Relaxed structures from a DFT study of the etch step (*Si)2SiCl2 + Cl2(g) → (*Si)SiCl3 + *SiCl (Cl2 breaking the Si-Si back bond; once the site has reacted with 1 Cl2) on Si(111), with one Cl on each top Si atom

They can include metastable forms and reference structures, such as a clean host or a free molecule. Learned potentials proposed many of the starting structures, and made any amorphous part.

A slab (Cl13H9Si54), relaxed in r2SCAN+rVV10 with the first 27 atoms held:
76
Lattice="11.531 0 0 -5.7655 9.9861 0 0 0 27.5" pbc="T T F"
H 1.921 1.11 6
H 5.765 1.11 6
H 9.609 1.11 6
H 0 4.439 6
H 3.843 4.439 6
H 7.687 4.439 6
H -1.922 7.767 6
H 1.921 7.767 6
H 5.765 7.767 6
Si 1.922 1.11 7.495
Si 5.765 1.11 7.495
Si 9.609 1.11 7.495
Si 0 4.438 7.495
Si 3.844 4.438 7.495
Si 7.687 4.438 7.495
Si -1.922 7.767 7.495
Si 1.922 7.767 7.495
Si 5.766 7.767 7.495
Si 0 0 8.28
Si 3.844 0 8.28
Si 7.687 0 8.28
Si -1.922 3.329 8.28
Si 1.922 3.329 8.28
Si 5.766 3.329 8.28
Si -3.844 6.657 8.28
Si 0 6.657 8.28
Si 3.844 6.657 8.28
Si -3.725 6.727 10.531
Si 3.845 0.042 10.648
Si 5.742 3.343 10.646
Si 9.588 3.3 10.632
Si 0.036 6.636 10.648
Si 3.842 6.629 10.646
Si 1.895 9.97 10.632
Si 5.73 9.982 10.633
Si 1.904 3.318 10.666
Si 5.928 5.642 11.23
Si 7.648 2.204 11.413
Si -1.909 5.532 11.357
Si 3.812 8.848 11.415
Si -3.849 8.897 11.356
Si -0.024 8.861 11.43
Si -0.024 2.204 11.458
Si 3.805 2.229 11.557
Si 1.909 5.507 11.557
Cl 4.323 4.714 13.254
Si 6.108 5.745 13.561
Si -2.043 5.527 13.681
Si -3.919 8.783 13.681
Si -0.134 2.14 13.83
Si 7.553 2.16 13.77
Si -0.063 8.838 13.791
Si 3.724 8.785 13.773
Si 3.62 2.097 14.016
Si 1.698 5.412 14.012
Si 7.67 4.366 14.542
Si -1.998 7.721 14.513
Si 5.698 7.788 14.544
Si 1.734 0.898 14.577
Si 9.461 1.021 14.553
Si 5.638 1.063 14.625
Si -0.282 4.378 14.578
Si 1.818 7.674 14.627
Si 3.054 3.985 15.411
Cl 4.658 4.941 16.271
Cl 1.73 0.492 16.593
Cl 9.502 1.047 16.615
Cl 7.694 4.384 16.592
Cl -0.637 4.573 16.594
Cl -1.982 7.728 16.571
Cl 5.738 7.806 16.596
Cl 5.756 1.058 16.685
Cl 1.875 7.773 16.686
Cl 2.173 3.471 17.195
Cl 5.532 3.488 19.487
Cl 5.992 5.419 19.627

A slab (Cl13H9Si54), relaxed in r2SCAN+rVV10 with the first 27 atoms held:
76
Lattice="11.531 0 0 -5.7655 9.9861 0 0 0 27.5" pbc="T T F"
H 1.921 1.11 6
H 5.765 1.11 6
H 9.609 1.11 6
H 0 4.439 6
H 3.843 4.439 6
H 7.687 4.439 6
H -1.922 7.767 6
H 1.921 7.767 6
H 5.765 7.767 6
Si 1.922 1.11 7.495
Si 5.765 1.11 7.495
Si 9.609 1.11 7.495
Si 0 4.438 7.495
Si 3.844 4.438 7.495
Si 7.687 4.438 7.495
Si -1.922 7.767 7.495
Si 1.922 7.767 7.495
Si 5.766 7.767 7.495
Si 0 0 8.28
Si 3.844 0 8.28
Si 7.687 0 8.28
Si -1.922 3.329 8.28
Si 1.922 3.329 8.28
Si 5.766 3.329 8.28
Si -3.844 6.657 8.28
Si 0 6.657 8.28
Si 3.844 6.657 8.28
Si 7.682 0 10.639
Si 3.863 0.088 10.596
Si 5.667 3.285 10.649
Si 9.6 3.32 10.593
Si -3.831 6.723 10.583
Si 5.754 9.966 10.626
Si 2.023 3.272 10.676
Si 0.052 6.644 10.673
Si 3.794 6.617 10.657
Si 0.013 2.222 11.31
Si -1.936 5.555 11.282
Si 5.8 5.571 11.283
Si 7.661 2.247 11.361
Si 3.83 8.835 11.407
Si -3.792 8.944 11.376
Si -0.03 8.899 11.4
Si 1.921 5.463 11.622
Si 3.849 2.143 11.709
Si -0.084 2.278 13.624
Si -2.026 5.661 13.581
Si 5.922 5.716 13.594
Si 7.693 2.324 13.705
Si -3.833 9.009 13.733
Si 3.789 8.845 13.765
Si -0.049 8.988 13.763
Cl 4.284 4.418 13.981
Si 1.684 5.553 14.194
Si 9.57 1.082 14.471
Si -0.322 4.421 14.508
Si 7.674 4.534 14.491
Si -1.946 7.798 14.494
Si 5.815 7.887 14.512
Si 1.8 7.86 14.612
Si 1.672 1.205 14.694
Si 5.961 1.173 14.728
Si 3.813 1.568 15.459
Cl -0.947 4.014 16.431
Cl 9.609 0.706 16.497
Cl 7.323 4.646 16.519
Si 2.623 5.08 16.478
Cl -1.835 7.139 16.454
Cl 6.381 8.144 16.497
Cl 1.005 1.434 16.67
Cl 6.659 1.355 16.698
Cl 1.52 8.091 16.657
Cl 3.807 0.116 16.936
Cl 3.831 3.223 16.933
Cl 4.195 6.279 16.944
Cl 1.512 5.009 18.189
